Simulation summary

Within PBEsol+D3(BJ), PS$_3$F (space group Pc, monoclinic) is found to have an effective mass of electrons of 1.85 m_e. In3PAsSb (space group Pm) (-1.2% uniaxial strain along [100]) was studied in PET-MAD-S 1.6+D3(BJ) (machine-learned potential), where its E(ε) − E(0) equals 0.839 meV per atom and its longitudinal stress in uniaxial tension (+) or compression (−) equals -0.777 GPa. MgHfBi (space group P4/nmm, tetragonal) was studied in DFT-r2SCAN, where its formation energy equals -0.30 eV per atom. Within r²SCAN+rVV10, Co$_3$Pt$_2$Al$_3$ (space group R-3m, rhombohedral) (at the lattice parameters of Co$_3$Pt$_2$Ni$_3$) is found to have a computed band-gap energy of 0.00 eV.